First-principles data

crystal & space group & case & measured & method & remark & result \\
\hline
A15 IrNb$_3$ & - & - & - & vdW-DF3-opt2 & - & density of states N(E) averaged over approximately E$_F$ ± 0.4 eV 0.795 states/eV per atom \\
triclinic In$_7$As$_6$Sb & P1 & point defect V$_\text{As}^{0}$ (site 3 of 6), 28-site supercell, all Δμ = 0 relative to the elemental phases & - & HSE06 & doubtful: it includes the strain energy of another functional's geometry & formation enthalpy 2.79 eV \\
triclinic Cu$_2$MgP$_2$O$_8$ & P1 & point defect Sb$_\text{P}$ (site 2 of 2), substituted fraction x = 1/8 & - & BEEF-vdW & - & cell spin magnetic moment 0.001 μ_B; highest spin magnetic moment among all atomic sites 0.610 μ_B \\
anti-ReO3 Cu$_3$N & - & - & a = 3.8 Å (cubic) & r2SCAN & - & unit-cell parameter a 3.789 Å \\
rhombohedral GaZn$_2$CuY$_4$ & R$\bar{3}$m & - & - & MACE-MPA-0 (machine-learned potential) & - & bulk modulus K 64 GPa \\
tetragonal Ni$_4$Co$_3$W & I4/mmm & - & - & optPBE-vdW & - & density of states N(E) averaged over approximately E$_F$ ± 0.4 eV 1.150 states/eV per atom; spin polarization near the Fermi level -34.93 %; highest spin magnetic moment among all atomic sites 1.689 μ_B \\
monoclinic Pd$_4$Sr$_3$BaTe$_4$ & C2 & - & - & HSE06 & - & ΔE$_f$ -1.39 eV per atom \\
Y2RuAgC & P4/mmm & Pt substituting for Ag, 1 in 6 & - & optB88-vdW & doubtful: it includes the strain energy of another functional's geometry & ΔE$_{sub}$ -1.32 eV \\
monoclinic Cs$_5$F$_4$Cl & C2/m & - & - & r2SCAN & - & electron band mass 0.42 m0 \\
Ca2RuIr3Si4 & P-4m2 & Ni substituting for Ru, 1 in 4 & - & HISS & - & density of states N(E) averaged over approximately E$_F$ ± 0.4 eV 0.322 states/eV per atom \\
tetragonal Hf$_5$C$_4$N & I4/m & (001)-oriented surface, slab thickness = 4.6 Å & - & r²SCAN+SOC & - & density of states N(E) averaged over approximately E$_F$ ± 0.2 eV 0.242 states/eV per atom \\
LaCa & - & thin (110)-oriented layer, approx. thickness: 10 Å, orientation: {100} (parent cubic basis), substitution: Sr for outermost Ca & - & optB88-vdW & - & density of states N(E) averaged over approximately E$_F$ ± 0.2 eV 1.470 states/eV per atom \\
orthorhombic SiC & Amm2 & (010)-oriented surface, slab thickness = 6.3 Å & SiC (phase not stated): mean surface energy = 2.8 J/m² (ceramic) & vdW-DF3-opt2 & doubtful: it includes the strain energy of another functional's geometry & γ$_{surf}$ 2.65 J m⁻² \\
gahnite (Al$_2$ZnO$_4$) & - & point defect Sc$_\text{Zn}$, substituted fraction x = 1/8 & - & r2SCAN & - & unit-cell parameter a 8.127 Å; average bond length at the dopant site (4 nearest neighbors) 1.979 Å; volume change per atom 1.809 % \\
triclinic GeBiTe$_3$ & P$\bar{1}$ & point defect Ga$_\text{Ge}$, substituted fraction x = 1/6 & - & r2SCAN & - & unit-cell parameter a 4.358 Å; cell length b 6.198 Å; c-axis lattice parameter 12.29 Å; average bond length at the dopant site (6 nearest neighbors) 3.076 Å; volume change per atom 2.015 % \\
rhombohedral RbBrF$_2$ & R$\bar{3}$m & (11$\bar{2}$0)-oriented surface, slab thickness = 4.6 Å & - & optB88-vdW & - & theoretical energy band gap 3.49 eV \\